Formula; Symmetry; System; Theory; Calculated band gap [eV]
CaZn₂As₂; No. 164; -2% biaxial strain in the (0001) plane; PBEsol; 0.60
TaPtGe; No. 11; -; vdW-DF-cx; 0.00
Be₂HgZnS₄; No. 160; -; PBEsol; 1.12
Hg2As3Br; C2/c; -; HSE06; 1.49
ordered Mg₀.₅Hg₀.₅Te; No. 122; -; HSE06; 1.57
PbGa2Te4; Cccm; -; r2SCAN+SOC; 0.75
MgTiPdIn; No. 216; -; rSCAN; 0.00
CdMgPt2Al; I-4m2; -; HSE06; 0.00